Simulation summary

Calculations on Cu$_5$Pd$_5$Sr$_2$ (space group Pmmm) with DFT-r2SCAN yield a B$_0$ of 111 GPa. Calculations on Hf$_2$Sc$_2$N$_3$ (space group C2/m) with DFT-r2SCAN yield a B$_0$ of 190 GPa. With DFT-r2SCAN, we obtain for CoNb$_6$As$_2$ (space group P$\bar{6}$2m) a B$_0$ of 198 GPa. Calculations on aluminium antimonate (AlSbO$_4$) (space group I4$_1$md) with DFT-r2SCAN yield a B$_0$ of 222 GPa. With DFT-r2SCAN, we obtain for AuSc$_4$C$_2$Sb (space group P$\bar{6}$m2) a B$_0$ of 109 GPa. With DFT-r2SCAN, we obtain for Zn$_2$Zr$_3$O (space group P4$_1$32) a B$_0$ of 134 GPa. With DFT-r2SCAN, we obtain for TiSnSb (space group Fddd) a B$_0$ of 91 GPa. With DFT-r2SCAN, we obtain for CaBiCuS3 (space group P21/m) a B$_0$ of 58 GPa.